DFT results

Formula; Case; Functional; Remark; Initial-state chemical shift of the Zn 1s binding energy from its mean in the defect-free film [eV]; Initial-state Zn 1s core-level binding energy shift relative to the same atom in the defect-free structure [eV]
amorphous InGaZnO4 of low density (5.24 g/cm³); "Zn atom (bonded to 3 O and 1 H; to 4 O without the defect; 1.78 Å from the defect) at interstitial H (charge -1; as H on metal; nearest metals Zn at 1.7 Å, Zn at 1.8 Å, Zn at 3.5 Å, Ga at 3.6 Å and In at 3.7 Å)"; r²SCAN; "not checked against measurements; a learned potential made the glass; usually not the lowest form at this charge; includes a lasting rearrangement of the glass; without the cell's charged background, about 0.2 eV higher per unit of positive charge; with the core hole its sign may differ"; 0.05; -0.12